DFT results

formula; space group; system; observed; theory; remark; result
GaInSSe; R3m; nanosheet, 1-layer; -; HSE06@PBE; -; ionization energy 6.32 eV
In; I4/mmm; (001) surface, 15.7 Å film; -; r2SCAN+D3(BJ); -; density of states within about 0.2 eV of the Fermi level 0.451 states/eV per atom
CdPb4STe4; R3m; -; -; PET-OMat-S (machine-learned potential); -; "elastic constant C44 9.70 GPa; Poisson's ratio (Hill average) 0.433; longitudinal speed of sound in a polycrystal 2.457 km/s; transverse speed of sound in a polycrystal 0.842 km/s; elastic Debye temperature 89.54 K"
BiLiF6; R-3; Mo substitutional on Bi (MoBi), sublattice concentration 1/4; -; GGA-PBEsol; doubtful: the moment doesn't fit the electron count, so bands are partly filled on this k-mesh; "net spin moment of the cell 0.877 μB; largest spin moment on one atom 0.200 μB"
BiSc3O4Se2; Amm2; -; -; GGA-PBEsol; -; "hole mass (harmonic mean over directions) 0.766 m_e; highest zone-centre vibration of the computed cell 641.6 cm⁻¹"
SiTe2(110) surface; I-42d; slab thickness = 20.0 Å; -; PBE0@PBE; -; calculated smallest direct gap 2.362 eV
In2SeS; P63mc; sheet, 1 layer; -; PBE+D3(BJ); -; cleavage energy 0.29 J/m2
theta-Al2O3(100) surface; -; slab thickness = 11.6 Å; bulk Al2O3 (sapphire, R-3c): band gap = 9.0 eV (300 K); PBE0@PBE; -; calculated smallest direct gap 6.957 eV
hcp Gd; P63/mmc; -; ordered moment = 6.44 μB (single crystal, for Gd, local 4f moment by spin density integration, below saturation at unstated measurement temperature, excludes conduction electron polarization, polarized neutron diffraction); r²SCAN; -; "mean Fermi velocity 4.280 10⁵ m/s; largest spin moment on one atom 7.082 μB"
ZnPdSrSi2(100) surface; I-4m2; slab thickness = 8.5 Å; -; GGA-PBE; -; surface energy 0.99 J/m2
PbF2(111) surface; Fm-3m; slab thickness = 13.6 Å; -; HSE06@PBE; -; ionization energy 7.60 eV
SnSi5; P3m1; As substitutional on Sn (AsSn), sublattice concentration 1/4; -; r²SCAN; -; "calculated widest gap near the Fermi level 0.469 eV; calculated gap between filled and empty levels 0.000 eV"
Co2GeSi; P21; -; -; GGA-PBEsol; -; volume 11.2 Å³/atom
Sb4Se3S3; Pmn21; sheet, 1 layer; -; HSE06@PBE; doubtful; electron affinity 4.06 eV
GaSe; P63/mmc; -; GaSe (phase not stated): formation enthalpy = -38.5 kcal/mol (298 K); r²SCAN; doubtful: it includes the strain energy of another functional's geometry; formation energy -0.38 eV/atom
KF(001) surface; Fm-3m; slab thickness = 21.3 Å; KF (Fm-3m): ionisation energy = 10.44 eV (photoelectric threshold); HSE; -; ionization energy 7.56 eV